| compound | space group | system | functional | band gap used in the calculation (HSE06 with spin-orbit coupling) [eV] |
|---|---|---|---|---|
| Ba4In6O13 | Iba2 | - | r2SCAN's bands fitted to HSE06's (with spin-orbit coupling) | 1.65 |
| beta-NaFeO2-type LiInS2 | - | - | r2SCAN's bands fitted to HSE06's (with spin-orbit coupling) | 3.30 |
| chalcopyrite BeGeP2 | - | - | r2SCAN's bands fitted to HSE06's (with spin-orbit coupling) | 1.56 |
| Mg7SiN6 | Ibam | - | r2SCAN's bands fitted to HSE06's (with spin-orbit coupling) | 2.82 |
| AlSiS | R-3m | temperature: 900, bands: hse06, carriers: electrons, doping: 19 | r2SCAN's bands fitted to HSE06's (with spin-orbit coupling) | 1.47 |
| SrCaSn | Pnma | temperature: 300, bands: hse06, carriers: electrons, doping: 19 | r2SCAN's bands fitted to HSE06's (with spin-orbit coupling) | 0.64 |
| KAlSb4 | Pnma | temperature: 600, bands: hse06, carriers: electrons, doping: 19 | r2SCAN's bands fitted to HSE06's (with spin-orbit coupling) | 0.66 |
| AgIn2PSe2 | I-4m2 | - | r2SCAN's bands fitted to HSE06's (with spin-orbit coupling) | 0.81 |
| La2MgNiO6 | R-3 | - | r2SCAN's bands fitted to HSE06's (with spin-orbit coupling) | 2.66 |
| chalcopyrite BeSiAs2 | - | - | r2SCAN's bands fitted to HSE06's (with spin-orbit coupling) | 1.56 |
| SrAgTeF | P4/nmm | - | r2SCAN's bands fitted to HSE06's (with spin-orbit coupling) | 1.98 |
| rock-salt SrPo | - | - | r2SCAN's bands fitted to HSE06's (with spin-orbit coupling) | 1.43 |
| LiZn2GaS4 | I-42m | - | r2SCAN's bands fitted to HSE06's (with spin-orbit coupling) | 3.73 |
| AlTe | P63/mmc | - | r2SCAN's bands fitted to HSE06's (with spin-orbit coupling) | 1.84 |
| Sr4SbI5 | C2/m | - | r2SCAN's bands fitted to HSE06's (with spin-orbit coupling) | 2.09 |
| SnS2 | Fd-3m | - | r2SCAN's bands fitted to HSE06's (with spin-orbit coupling) | 2.15 |
| CuPt-ordered GaAlAs2 | - | - | r2SCAN's bands fitted to HSE06's (with spin-orbit coupling) | 1.61 |
| LaGaSe2 | Pm | - | r2SCAN's bands fitted to HSE06's (with spin-orbit coupling) | 0.96 |
| Cu2BeSnSe4 | I-4 | - | r2SCAN's bands fitted to HSE06's (with spin-orbit coupling) | 1.12 |
| Ba4In2Te2Se5 | Imm2 | temperature: 600, bands: hse06, carriers: electrons, doping: 19 | r2SCAN's bands fitted to HSE06's (with spin-orbit coupling) | 1.98 |
| alpha-ZnP2 | P43212 | - | r2SCAN's bands fitted to HSE06's (with spin-orbit coupling) | 2.18 |
| Cu2WO4 | P-1 | - | r2SCAN's bands fitted to HSE06's (with spin-orbit coupling) | 2.58 |
| PbZrO4 | I41/a | - | r2SCAN's bands fitted to HSE06's (with spin-orbit coupling) | 2.97 |
| chalcopyrite BeSiSb2 | - | - | r2SCAN's bands fitted to HSE06's (with spin-orbit coupling) | 0.63 |